{"formula": "BiGe₂Sb₃Te₈", "sg": "Pm", "xc": "GGA-PBEsol", "formation energy [eV per atom]": 0.0}
{"formula": "AsB₄N₃", "sg": "Cm", "xc": "GGA-PBE", "formation energy [eV per atom]": -0.3}
{"formula": "Y6AlC2Pb", "sg": "P4/mmm", "xc": "LDA", "formation energy [eV per atom]": -0.6}
{"formula": "As₂Ga₃InSb₂", "sg": "Cmm2", "xc": "GGA-PBEsol", "remark": "doubtful: it includes the strain energy of another functional's geometry", "formation energy [eV per atom]": -0.1}
{"formula": "gold gallium oxide (AuGaO₂)", "sg": "R3m", "xc": "LDA", "remark": "doubtful: it includes the strain energy of another functional's geometry", "formation energy [eV per atom]": -0.8}
{"formula": "scandium aluminum nitride (Sc₂AlN₃)", "sg": "R3", "xc": "SevenNet-l3i5 (machine-learned potential)", "formation energy [eV per atom]": -1.6}
{"formula": "Fe-Pt compound Fe₄Pt", "sg": "I4/mmm", "xc": "PET-OMat-S (machine-learned potential)", "formation energy [eV per atom]": -0.1}
{"formula": "AlBN2", "sg": "Pmma", "xc": "PET-OMAD-S (machine-learned potential)", "remark": "doubtful: it includes the strain energy of another functional's geometry", "formation energy [eV per atom]": -0.9}